Computed values

We ran harmonic transition-state theory on r2SCAN+rVV10//rev-vdW-DF2 on the reaction Ru(cymene)(chd)* → Ru(cymene)* + chd* on Ru(0001) precovered with 3.8 NH per nm² (1.59 nm² cell, chd: 1,3-cyclohexadiene, cymene: p-cymene) (remark: the same calculation in rev-vdW-DF2 missed its lab check on clean surfaces' barriers; the path may rise further; only an estimate, as no saddle converged; may be too fast, as any rise to the separated fragments isn't counted) and found that its log10 k_fwd (s⁻¹) at 200 °C is 2.4, its log10 k_fwd (s⁻¹) at 300 °C is 4.2 and its log10 k_fwd (s⁻¹) at 400 °C is 5.5. When the reaction Al(Me-amd)Cl* → AlCl* + Me-amd* on Al/Cu-terminated θ-CuAl2(101) (Me-amd: N,N'-dimethylacetamidinate) is calculated with harmonic transition-state theory on r2SCAN+rVV10//rev-vdW-DF2 (remark: the same calculation in rev-vdW-DF2 missed its lab check on barriers; the surface itself rearranges; DFT didn't follow the whole path), the log10 k_fwd (s⁻¹) at 200 °C is 4.6, the log10 k_fwd (s⁻¹) at 300 °C is 5.7, the log10 k_fwd (s⁻¹) at 400 °C is 6.5 and the base-10 logarithm of the per-site reverse rate constant in s⁻¹ at 300 °C and unit coverages is 10.2. When the reaction O2* → 2 O* on Ir(211) precovered with 1.6 (Cp) per nm² (1.82 nm² cell) is calculated with harmonic transition-state theory on optB88-vdW//rev-vdW-DF2 (remark: the same calculation in rev-vdW-DF2 missed its lab check on clean surfaces' barriers), the log10 k_fwd (s⁻¹) at 200 °C is 12.9, the log10 k_fwd (s⁻¹) at 300 °C is 12.9, the log10 k_fwd (s⁻¹) at 400 °C is 12.9 and the base-10 logarithm of the per-site reverse rate constant in s⁻¹ at 300 °C and unit coverages is -9.8. We ran harmonic transition-state theory on r2SCAN+rVV10//rev-vdW-DF2 on CH₃CH(CH₃)OH* dissociation to CH₃C(CH₃)OH* + H* on PF₃/Rh(111) with 3.0 PF₃ species/nm² (slab cell with a surface area of 1.01 nm²) (remark: the same calculation in rev-vdW-DF2 missed its lab check on clean surfaces' barriers; the slab's lower magnetic state isn't used; may be too fast, as any rise to the separated fragments isn't counted) and found that its log10 k_fwd (s⁻¹) at 200 °C is 6.0, its log10 k_fwd (s⁻¹) at 300 °C is 7.2 and its log10 k_fwd (s⁻¹) at 400 °C is 8.0. We ran harmonic transition-state theory on rev-vdW-DF2 on the reaction Zn(C₂H₅)₂* → Zn(C₂H₅)* + C₂H₅* on Mo(110) precovered with 2.3 acac per nm² (1.75 nm² cell, acac: acetylacetonate) (remark: this method missed its lab check on clean surfaces' barriers; it may split as it lands; the layer has a lower arrangement that the search missed; may be too fast, as any rise to the separated fragments isn't counted) and found that its log10 k_fwd (s⁻¹) at 200 °C is 11.1, its log10 k_fwd (s⁻¹) at 300 °C is 11.6 and its log10 k_fwd (s⁻¹) at 400 °C is 11.9. When the reaction Al(acac)Cl2* → Al(acac)Cl* + Cl* on Al-terminated NiAl(100) (acac: acetylacetonate) is calculated with harmonic transition-state theory on rev-vdW-DF2 (remark: this method missed its lab check on barriers; an adsorbate has partly split), the log10 k_fwd (s⁻¹) at 200 °C is 11.7, the log10 k_fwd (s⁻¹) at 300 °C is 11.8 and the log10 k_fwd (s⁻¹) at 400 °C is 11.9. We ran harmonic transition-state theory on optB88-vdW//rev-vdW-DF2 on the reaction SiClI* → SiCl* + I* on Mo/Si-terminated tetragonal MoSi2(110) (remark: the same calculation in rev-vdW-DF2 missed its lab check on barriers; no saddle, as the path falls straight to the products) and found that its log10 k_fwd (s⁻¹) at 200 °C is 11.0, its log10 k_fwd (s⁻¹) at 300 °C is 11.3, its log10 k_fwd (s⁻¹) at 400 °C is 11.5 and its base-10 logarithm of the per-site reverse rate constant in s⁻¹ at 300 °C and unit coverages is 10.0. When SiI₂(CH₃)₂* dissociation into SiI₂CH₃* and CH₃* on Cu(111) is calculated with harmonic transition-state theory on rev-vdW-DF2 (remark: this method missed its lab check on barriers; the path may rise further; only an estimate, as no saddle converged; further bonds break past the saddle), the log10 k_fwd (s⁻¹) at 200 °C is 2.7, the log10 k_fwd (s⁻¹) at 300 °C is 4.6, the log10 k_fwd (s⁻¹) at 400 °C is 6.0 and the log10 of the reactive sticking probability at 300 °C is -6.0. We ran harmonic transition-state theory on r2SCAN+rVV10//rev-vdW-DF2 on the reaction CH2CHCHCO* → CH2CCHCO* + H* on Al/Ru-terminated RuAl(110) (remark: the same calculation in rev-vdW-DF2 missed its lab check on barriers; the slab's lower magnetic state isn't used) and found that its log10 k_fwd (s⁻¹) at 200 °C is 6.9, its log10 k_fwd (s⁻¹) at 300 °C is 8.1, its log10 k_fwd (s⁻¹) at 400 °C is 9.0, its base-10 logarithm of the per-site reverse rate constant in s⁻¹ at 300 °C and unit coverages is 5.2 and its log10 of the reactive sticking probability at 300 °C is 0.0.